monoclinic TaZrMg₂N₄ in No. 10 by DFT-PBEsol (remark: without LO-TO splitting) → highest optical phonon frequency at Γ 657 cm⁻¹